Computed values

Li3LaAs2 in P-3m1 was studied in mBJ, where its calculated difference between the lowest direct gap and the fundamental band gap in mBJ equals 0.33 eV.